{"compound": "SnLaMg", "space_group": "#157", "system": "neutral native Sn interstitial (Sn_i), 27-atom cell, from the pure elements", "method": "r2SCAN", "energy of formation [eV]": 1.10}
{"compound": "Pd3AgCu2", "space_group": "P4/mmm", "system": "neutral Pd vacancy (8-fold site), 24-atom cell, from the pure elements", "method": "rev-vdW-DF2", "remark": "doubtful: it includes the strain energy of another functional's geometry", "energy of formation [eV]": 1.12}
{"compound": "In4TlI5", "space_group": "#71", "system": "neutral Cu at an interstitial site (Cu_i), 30-atom cell, from the pure elements", "method": "r2SCAN", "energy of formation [eV]": 2.20}
{"compound": "Sn5Cu6Au", "space_group": "#187", "system": "neutral vacancy on the Cu sublattice (VCu) (site 3 of 3), 36-atom cell, from the pure elements", "method": "optB88-vdW", "remark": "doubtful: it includes the strain energy of another functional's geometry", "energy of formation [eV]": -0.20}